MgCa3S4 (Cmmm)
functional: hybrid DFT (HSE06)
volume per atom: 21.7 A^3/atom

MoHf2Se2Te4 (P3m1)
functional: r²SCAN+rVV10
volume per atom: 27.9 A^3/atom